Simulation summary

formula  space group  case  functional  surface energy relative to the bulk and H2 molecules [J/m²]
hexagonal-diamond Ge  P63/mmc  (10-11) surface, 14.0 Å film, hydrogen-capped  PET-OMAD-S (machine-learned potential)  0.344